DFT results

* gaseous CuCp(CO), name: carbonyl(cyclopentadienyl)copper: ωB97M-V//ωB97X-D3(BJ) (remark: the ion is at best metastable) C 2p AO contribution to the excess-electron MO (optimized anion) 62 %, O 2p AO contribution to the excess-electron MO (optimized anion) 22 %, Cu 4s AO contribution to the excess-electron MO (optimized anion) 4 %, share of the attached electron's orbital in the relaxed anion not accounted for by the isolated atoms' occupied shells 7 %, rms radius of the added electron's orbital at the anion equilibrium geometry 1.9 Å
* gaseous CH2=CF, name: 1-fluorovinyl radical: ωB97M-V//ωB97X-D3(BJ) C 2p AO contribution to the excess-electron MO (optimized anion) 55 %, C 2s AO contribution to the excess-electron MO (optimized anion) 23 %, F 2p AO contribution to the excess-electron MO (optimized anion) 11 %, H 1s AO contribution to the excess-electron MO (optimized anion) 6 %, share of the attached electron's orbital in the relaxed anion not accounted for by the isolated atoms' occupied shells 6 %, rms radius of the added electron's orbital at the anion equilibrium geometry 1.4 Å
* gaseous Al(hfac), name: (hexafluoroacetylacetonato)aluminium: ωB97M-V//ωB97X-D3(BJ) C 2p AO contribution to the excess-electron MO (optimized anion) 63 %, O 2p AO contribution to the excess-electron MO (optimized anion) 27 %, F 2p AO contribution to the excess-electron MO (optimized anion) 5 %, share of the attached electron's orbital in the relaxed anion not accounted for by the isolated atoms' occupied shells 4 %, rms radius of the added electron's orbital at the anion equilibrium geometry 1.9 Å
* gaseous Ni(CO)2(NCMe), name: (acetonitrile)dicarbonylnickel: ωB97M-V//ωB97X-D3(BJ) C 2p AO contribution to the excess-electron MO (optimized anion) 36 %, N 2p AO contribution to the excess-electron MO (optimized anion) 30 %, C 2s AO contribution to the excess-electron MO (optimized anion) 10 %, H 1s AO contribution to the excess-electron MO (optimized anion) 5 %, share of the attached electron's orbital in the relaxed anion not accounted for by the isolated atoms' occupied shells 14 %, rms radius of the added electron's orbital at the anion equilibrium geometry 2.4 Å